r²SCAN run on orthorhombic La₂PtGe₃ [Pmm2, orthorhombic] (remark: metallic, and in good metals electrons carry most of the heat) finished: bulk over shear modulus = 1.99, longitudinal sound speed = 4.25 km/s, transverse sound speed = 2.33 km/s, mean sound speed = 2.60 km/s, Debye temperature = 271 K, minimum lattice thermal conductivity = 0.61 W/(m K)